Simulation summary

Q: What does DFT (r2SCAN) give for Sr₂RhO₄ (space group I4/mmm)?
A: The absorption of a small sphere in water (400 to 700 nm) is 13 μm²/μm³ and the absorption of a small sphere in water (700 to 1350 nm) is 15 μm²/μm³.

Q: What does r²SCAN+rVV10 give for C₆H₁₆Cu₂F₄N₂O₆P₂ (space group P2₁/c)?
A: The computed band gap is 1.94 eV.

Task: estimate the DFT (r2SCAN) result for YbGa₂Al₂ (space group I4/mmm).
Answer: plasma frequency 3.91 eV, rms Fermi velocity 6.13 ×10⁵ m/s, resistivity times mean free path 21.5 ×10⁻¹⁶ Ω m², lowest plasma frequency 3.32 eV, highest plasma frequency 4.18 eV and resistivity times mean free path along best axis 19.8 ×10⁻¹⁶ Ω m²

Q: What does DFT (r2SCAN) give for KCaBe2(BO3)2F (space group P-31c)?
A: The elastic constant (C11) is 258 GPa, the elastic constant (C12) is 86.3 GPa, the elastic constant (C13) is 56.1 GPa, the elastic constant (C33) is 138 GPa, the elastic constant (C44) is 33.8 GPa and the elastic constant (C15) is -2.2 GPa.

Task: estimate the DFT (r2SCAN) result for LaRhCuGaSn (space group P4/nmm).
Answer: absorption of a small sphere in water (400 to 700 nm) 21 μm²/μm³ and absorption of a small sphere in water (700 to 1350 nm) 5.5 μm²/μm³

Task: estimate the r²SCAN+U result for NaV(SO₄)₂ (space group R3̄).
Answer: energy above hull 18 meV/atom and density 3.09 g/cm³

Task: estimate the r²SCAN+rVV10 result for TcOI₂ (space group Immm).
Answer: states at Fermi level with spin-orbit coupling 0.62 per eV per atom

Task: estimate the r²SCAN+rVV10 result for La₂CoSb₄ (space group P4̄m2).
Answer: nearest neighbours (Co–Sb) 2.53 Å, nearest neighbours (Sb–Sb) 3.13 Å and nearest neighbours (La–Co) 3.22 Å

Task: estimate the r²SCAN+U result for Tl₂NiCrF₆ (space group I4/mmm).
Answer: sizes of spin moments (with spin-orbit coupling, Ni) 1.72 μB and sizes of spin moments (with spin-orbit coupling, Cr) 3.12 μB

Q: What does DFT (r2SCAN) give for EuHgSn (space group P63mc)?
A: The shear modulus is 29.0 GPa, the Young's modulus is 72.4 GPa, the Poisson ratio is 0.25, the density is 9.43 g/cm³, the hydrostatic bulk modulus is 45.7 GPa and the universal anisotropy index is 0.47.

Q: What does DFT (r2SCAN) give for La₂TiIr₄Ge₃ (space group P4̄m2) (remark: metallic, and in good metals electrons carry most of the heat)?
A: The bulk over shear modulus is 2.86, the longitudinal sound speed is 4.49 km/s, the transverse sound speed is 2.19 km/s, the mean sound speed is 2.46 km/s, the Debye temperature is 275 K and the minimum lattice thermal conductivity is 0.70 W/(m K).

Task: estimate the DFT (r2SCAN) result for the 193Ir Mössbauer resonance in La₃IrIn₅ (space group P6̄2m).
Answer: isomer shift against Ir metal (Ir) 0.47 mm/s